We ran ωB97M-V/C-PCM//B3LYP-D4 on the aqueous oxidation of the Si-H bond of Si(OH)3-H by ClO⁻ (3 further explicit waters, etchant at 1 mol/L, multistep oxidation) (remark: this method missed its lab check; only the oxidant's O transfer was searched, and its Cl transfer may be much faster) and found that its ΔG‡(25 °C, largest rise from reactants or any earlier minimum) is 67.7 kJ mol⁻¹ and its log10(k_Eyring/s⁻¹) per bond at 25 °C with 1 mol/L etchant is 0.9.

When OH⁻ attack on the Si-C bond of SiF3-CH=CH2 in water, a cluster model of pristine or plasma-treated low-k dielectric (associative pathway, 3 additional explicit waters, etchant concentration 1 mol/L) is calculated with ωB97M-V/C-PCM//B3LYP-D4 (remark: this method missed its lab check), the ΔG‡(25 °C, largest rise from reactants or any earlier minimum) is 124.2 kJ mol⁻¹ and the log10(k_Eyring/s⁻¹) per bond at 25 °C with 1 mol/L etchant is -9.0.

We ran ωB97M-V/C-PCM//B3LYP-D4 on the splitting of SiH(GeH3)2-GeH3 (model cluster for SiGe) at its Si–Ge bond by the OH⁻ anion together with the N(CH3)4⁺ cation in aqueous medium (3 additional explicit water molecules, 1 M preassociated etchant, associative pathway) (remark: this method missed its lab check; ωB97M-V's barriers for Ge and SiGe are far above those from measured etch rates) and found that its ΔG‡(25 °C, largest rise from reactants or any earlier minimum) is 42.8 kJ mol⁻¹ and its log10 k (Eyring, per bond, k in s⁻¹, 25 °C, 1 M preassociated etchant) is 5.3.

When neutral Si–N hydrolysis of Si(NH2)2(OH)-NHSiH3 (Si3N4 cluster model) in water (associative reaction in pure water with 2 more waters included explicitly) is calculated with PBE0-D3(BJ)/SMD//B3LYP-D4 (remark: this method missed its lab check; ωB97M-V's Si-N barriers are far below those from measured etch rates), the ΔG‡(25 °C, largest rise from reactants or any earlier minimum) is 54.9 kJ mol⁻¹ and the log10(k_Eyring/s⁻¹) per bond at 25 °C in pure water is 3.2.

We ran PBE0-D3(BJ)/SMD//B3LYP-D4 on the attack of HF2⁻(aq) that breaks the Y–O bond of Y(OH)2(H2O)-OSi(OH)3 (a cluster representing yttrium silicate) (with 3 extra explicit water molecules and 1 M etchant, route where the new group first attaches to the metal) (remark: this method missed its lab check; the metal has fewer neighbors than in many solids, so may react far more easily than its film; the metal may hold too few waters; ωB97M-V's barriers on metals are below measured ones; forms with a further bridge, which can be much lower, were left out) and found that its ΔG‡(25 °C, largest rise from reactants or any earlier minimum) is 32.6 kJ mol⁻¹ and its log10(k_Eyring/s⁻¹) per bond at 25 °C with 1 mol/L etchant is 7.1.

When the In-As bond-breaking step in wet etching of InAs (modeled by the In(OH)2(H2O)-AsH2 cluster) by liquid water (neat H₂O, hydrolytic route, 3 added explicit H₂O) is calculated with ωB97M-V/C-PCM//B3LYP-D4 (remark: this method missed its lab check; the metal has fewer neighbors than in many solids, so may react far more easily than its film; the metal may hold too few waters; ωB97M-V's barriers on metals are below measured ones), the ΔG‡(25 °C, largest rise from reactants or any earlier minimum) is 126.1 kJ mol⁻¹ and the log10(k_Eyring/s⁻¹) per bond at 25 °C in pure water is -9.3.

We ran DLPNO-CCSD(T)/CBS//B3LYP-D4 plus ωB97M-V/SMD solvation on the NH3-promoted aqueous hydrolysis of the Si-Si bond of SiH(SiH3)F-SiH3 (Si cluster model) (associative pathway, 3 additional explicit waters, etchant concentration 1 mol/L) (remark: this method missed its lab check) and found that its ΔG‡(25 °C, largest rise from reactants or any earlier minimum) is 59.6 kJ mol⁻¹ and its log10(k_Eyring/s⁻¹) per bond at 25 °C with 1 mol/L etchant is 2.3.

We ran ωB97M-V/C-PCM//B3LYP-D4 on B–N bond rupture of B(NH2)(OH)–NHB(NH2)2, a boron nitride cluster model, by water-solvated HF (associative pathway, 3 additional explicit waters, etchant concentration 1 mol/L) (remark: this method missed its lab check; probably overstates the barrier, as another protonated group would leave first) and found that its ΔG‡(25 °C, largest rise from reactants or any earlier minimum) is 47.9 kJ mol⁻¹ and its log10(k_Eyring/s⁻¹) per bond at 25 °C with 1 mol/L etchant is 4.4.

When the reaction of Si(OH)3–OSi(OH)2F (model compound for SiO2) with HF and the H3O⁺ ion that cleaves the Si–O linkage in water (extra explicit H2O: 3, etchant: 1 mol/L, preassociated, mechanism: associative, path: alternative to lowest found) is calculated with ωB97M-V/SMD//B3LYP-D4 (remark: this method missed its lab check), the ΔG‡(25 °C, largest rise from reactants or any earlier minimum) is 60.2 kJ mol⁻¹.

When NH3-induced Si–Si bond scission in the silicon model cluster Si(SiH3)2(OH)–SiH3 in the aqueous phase (associative pathway, 3 additional explicit waters, etchant concentration 1 mol/L) is calculated with LC-ωPBE-D3(BJ)/SMD//B3LYP-D4 (remark: this method missed its lab check; rough, as its top isn't a saddle), the ΔG‡(25 °C, largest rise from reactants or any earlier minimum) is 130.1 kJ mol⁻¹ and the log10(k_Eyring/s⁻¹) per bond at 25 °C with 1 mol/L etchant is -10.0.

When the oxidation reaction of GeH3-SiH3 (cluster representation of SiGe) at its Ge–Si bond with the aqueous H2O2/F⁻ system (multi-step oxidation pathway, 3 extra explicit waters, 1 mol L⁻¹ pre-associated etchant) is calculated with PBE0-D3(BJ)/SMD//B3LYP-D4 (remark: this method missed its lab check; ωB97M-V's barriers for Ge and SiGe are far above those from measured etch rates), the ΔG‡(25 °C, largest rise from reactants or any earlier minimum) is 95.7 kJ mol⁻¹ and the log10 k (Eyring, per bond, k in s⁻¹, 25 °C, 1 M preassociated etchant) is -4.0.

When Si–Ge bond oxidation in SiH2(GeH3)-GeH3 (SiGe cluster model) by aqueous H2O2 (1 further explicit water, etchant at 1 mol/L, an alternative to the lowest path found, multistep oxidation) is calculated with ωB97M-V/SMD//B3LYP-D4 (remark: this method missed its lab check; ωB97M-V's barriers for Ge and SiGe are far above those from measured etch rates), the ΔG‡(25 °C, largest rise from reactants or any earlier minimum) is 144.1 kJ mol⁻¹.